{"formula": "ZnHgSSe", "sg": "P3m1", "xc": "PBEsol", "bulk modulus B0 [GPa]": 62}
{"formula": "ordered Sc0.75Ga0.25N", "sg": "P4/mmm", "case": "in the unit cell of Sc3InN4", "xc": "r²SCAN", "bulk modulus B0 [GPa]": 159}
{"formula": "NbVTl6O8", "sg": "Amm2", "case": "+0.8% biaxial strain parallel to (001)", "xc": "PBE", "strain-induced change in total energy [meV per atom]": 0.184, "mean biaxial stress (tension positive) [GPa]": 0.252}
{"formula": "ordered CoSi0.5Ge0.5", "sg": "Pmc21", "case": "uniaxially strained by -0.8% along [100]", "xc": "LAK", "density of states N(E) averaged over approximately EF ± 0.2 eV [states/eV per atom]": 0.581}
{"formula": "WC-type HfN", "xc": "revPBE", "density of states N(E) averaged over approximately EF ± 0.2 eV [states/eV per atom]": 0.754, "mean carrier speed at the Fermi energy [10⁵ m/s]": 3.453}
{"formula": "Zr3CN2", "sg": "Immm", "case": "+1% uniaxial strain along [001]", "xc": "LDA", "density of states N(E) averaged over approximately EF ± 0.2 eV [states/eV per atom]": 0.287}
{"formula": "NbTi3ZrN5", "sg": "I4mm", "xc": "CHGNet 0.3.0 (machine-learned potential)", "mean atomic volume [A^3/atom]": 10.5}
{"formula": "Ga4NP3", "sg": "P-4m2", "case": "[100]–[001] shear strain: +4.5%", "xc": "rev-vdW-DF2", "calculated electronic band gap [eV]": 0.36}
{"formula": "Ni3Co2Si10", "sg": "R-3m", "xc": "PET-OMat-S (machine-learned potential)", "mean atomic volume [A^3/atom]": 13.0}
{"formula": "ordered Sn0.5Si2.5N4", "sg": "R-3m", "xc": "PBEsol", "density [g/cm³]": 4.838, "mean nearest-neighbour (NN) spacing [Å]": 1.841, "cell length a [Å]": 5.612, "unit cell dimension c [Å]": 14.01, "⟨d⟩ from the Sn site to its 6 NNs [Å]": 2.067}
{"formula": "La2AuCuSe4", "sg": "Pma2", "case": "-3.6% biaxial strain in the (001) plane, other dimensions held", "xc": "PBEsol", "remark": "doubtful: the differences between the cells may be largely numerical noise or rounding", "me* [m₀]": 0.40}
{"formula": "PbSnSeTe", "sg": "R3m", "xc": "GW (G₀W₀@PBE)", "calculated electronic band gap [eV]": 0.18}
{"formula": "TiHfN2O", "sg": "Cm", "case": "[100]–[010] shear strain: +3.38%", "xc": "r²SCAN", "remark": "doubtful: the cells may differ in a second way, such as a distortion that only some of them made, so their differences needn't come from the stated change", "orientationally averaged effective hole mass (harmonic average) [m₀]": 0.891}
{"formula": "GdNaO2", "sg": "I41/amd", "case": "+1% biaxial strain parallel to (001)", "xc": "r²SCAN", "net magnetization [μB/atom]": 1.75}
{"formula": "MnCdSSe", "sg": "Cm", "xc": "LDA", "net magnetization [μB/atom]": 0.00}
{"formula": "La2TiGaO6", "sg": "P4/mmm", "xc": "PBEsol", "mean atomic volume [A^3/atom]": 11.8}